Computed values

Au/Pt(111) (single adatom, B step, triangular microfacet) by PBEsol (remark: the same calculation in r2SCAN+rVV10 missed its lab check on metal adatoms) → adsorption energy at the step's foot, from the free atom (negative if bound) -3.795 eV